Computed values

Os [#194], substitutional Fe impurity
functional: PBEsol on r2SCAN geometries
local magnetic moment on Fe: 0 Bohr magnetons

TaC [Fm-3m], Fe on Ta's site
functional: RPBE on r2SCAN geometries
local magnetic moment on Fe: 2.81 Bohr magnetons